second intermediate in the aqueous cleavage of the Si-O bond of Si(OSiH3)(OH)2-OSiH3 (a cluster model of SiO2) by water (helped by NH4⁺), 3 further explicit waters, etchant at 1 mol/L, associative path; at this point: adduct / B3LYP-D4/C-PCM / distance between the central Si and the leaving O: 1.816 Å
second transition state in the aqueous cleavage of the Si-O bond of Si(CH3)(OH)2-OSiH3 (a cluster model of a low-k organosilicate) by acid hydrolysis with H3O⁺, 3 further explicit waters, etchant at 1 mol/L, associative path; at this point: Si-O breaks and H transfer / B3LYP-D4/C-PCM / distance between the central Si and the leaving O: 2.107 Å / unsigned wavenumber of the imaginary mode: 503 cm⁻¹
first intermediate in the aqueous cleavage of the Si-O bond of Si(NH2)2(OH)-OSiH3 (a cluster model of silicon oxynitride) by water (helped by H3PO4), 3 further explicit waters, etchant at 1 mol/L, associative path; at this point: adduct / B3LYP-D4/C-PCM / distance between the central Si and the leaving O: 1.661 Å
the second transition state in the aqueous cleavage of the Si-O bond of SiF3-OSi(OSiH3)3 (a cluster model of SiO2) by HF2⁻, 3 further explicit waters, etchant at 1 mol/L, associative path; at this point: Si-F forms and H transfer / B3LYP-D4/C-PCM / distance between the central Si and the leaving O: 1.695 Å / unsigned wavenumber of the imaginary mode: 43 cm⁻¹ / length of the partially formed Si-F bond: 2.791 Å / forming bond–leaving group bond angle: 78 degrees
first TS on the Si–O cleavage pathway for attack of HF together with H3O⁺ on the SiO2 model cluster SiF3-OSiF3 in water, 3 further explicit waters, etchant at 1 mol/L, its parts already together, associative path; at this point: Si-F forms and H transfer / B3LYP-D4/C-PCM / distance between the central Si and the leaving O: 1.619 Å / unsigned wavenumber of the imaginary mode: 139 cm⁻¹ / length of the partially formed Si-F bond: 2.319 Å / forming bond–leaving group bond angle: 77 degrees
the first intermediate in the aqueous cleavage of the Si-O bond of Si(OSi(OH)3)2(OH)-OSi(OH)3 (a cluster model of SiO2) by OH⁻, 3 further explicit waters, etchant at 1 mol/L, associative path; at this point: adduct / B3LYP-D4/C-PCM / distance between the central Si and the leaving O: 1.655 Å
first intermediate in the aqueous cleavage of the Si-O bond of Si(OH)2F-OSiH3 (a cluster model of SiO2) by water (helped by H3PO4), 3 further explicit waters, etchant at 1 mol/L, associative path; at this point: adduct / B3LYP-D4/C-PCM / distance between the central Si and the leaving O: 1.640 Å
second intermediate in the aqueous cleavage of the Si-O bond of Si(OSiH3)F2-OSiH3 (a cluster model of SiO2) by water (helped by H2SO4), 3 further explicit waters, etchant at 1 mol/L, its parts already together, associative path; at this point: adduct / B3LYP-D4/C-PCM / distance between the central Si and the leaving O: 1.896 Å
first transition state for Si–O bond cleavage in Si(OSiH3)(OH)2-OSiH3 (SiO2 cluster model) by HF in water, 2 further explicit waters, etchant at 1 mol/L, associative path; at this point: Si-F forms and 2 H transfers / B3LYP-D4/C-PCM / distance between the central Si and the leaving O: 1.643 Å / unsigned wavenumber of the imaginary mode: 179 cm⁻¹ / length of the partially formed Si-F bond: 2.108 Å / forming bond–leaving group bond angle: 83 degrees
second intermediate in the aqueous cleavage of the Si-O bond of Si(NH2)3-OSiH3 (a cluster model of silicon oxynitride) by HF with H3O⁺, 3 further explicit waters, etchant at 1 mol/L, its parts already together, associative path; at this point: adduct / B3LYP-D4/C-PCM / distance between the central Si and the leaving O: 1.634 Å / Si-F bond length (entering group): 1.642 Å / angle between the newly bound group and the leaving group at the reaction center: 115 degrees
the third transition state in the aqueous cleavage of the Si-O bond of Si(OSiH3)2(NH2)-OSiH3 (a cluster model of silicon oxynitride) by HF with H3O⁺, 3 further explicit waters, etchant at 1 mol/L, its parts already together, associative path; at this point: H transfer / B3LYP-D4/C-PCM / distance between the central Si and the leaving O: 1.806 Å / unsigned wavenumber of the imaginary mode: 344 cm⁻¹
the second transition state in the aqueous cleavage of the Si-O bond of Si(OSiH3)2F-OSiH3 (a cluster model of SiO2) by NH3, 3 further explicit waters, etchant at 1 mol/L, associative path; at this point: Si-O forms / B3LYP-D4/C-PCM / distance between the central Si and the leaving O: 1.698 Å / unsigned wavenumber of the imaginary mode: 44 cm⁻¹ / length of the partially formed Si-O bond: 2.807 Å / forming bond–leaving group bond angle: 76 degrees
second transition state in the aqueous cleavage of the Si-O bond of Si(CH3)(OH)2-OSiH3 (a cluster model of a low-k organosilicate) by two HF, 3 further explicit waters, etchant at 1 mol/L, its parts already together, associative path; at this point: 3 H transfers / B3LYP-D4/C-PCM / distance between the central Si and the leaving O: 1.874 Å / unsigned wavenumber of the imaginary mode: 536 cm⁻¹
third transition state in the aqueous cleavage of the Si-O bond of Si(OH)3-OZr(OH)3 (a cluster model of a silicate of Zr) by HF2⁻, 3 further explicit waters, etchant at 1 mol/L, associative path; at this point: Si-O breaks / B3LYP-D4/C-PCM / distance between the central Si and the leaving O: 2.273 Å / unsigned wavenumber of the imaginary mode: 158 cm⁻¹
second transition state in the aqueous cleavage of the Si-O bond of SiF3-OB(OH)3⁻ (a cluster model of borosilicate glass) by water, 3 further explicit waters, in pure water, associative path; at this point: H transfer / B3LYP-D4/C-PCM / distance between the central Si and the leaving O: 1.629 Å / unsigned wavenumber of the imaginary mode: 666 cm⁻¹
second intermediate in the aqueous cleavage of the Si-O bond of Si(OH)3-OH by NH2OH (by its O), 3 further explicit waters, etchant at 1 mol/L, associative path; at this point: adduct / B3LYP-D4/C-PCM / distance between the central Si and the leaving O: 1.909 Å